Simulation summary

DFT (PBE) run on Ge2HfSnO6 (P4/mmm) finished: density = 6.603 g/cm³, avg. NN distance rNN = 2.196 Å, a-axis length = 4.089 Å, unit-cell parameter c = 8.100 Å, average nearest-neighbor distance at the 6-coordinate Sn site = 2.033 Å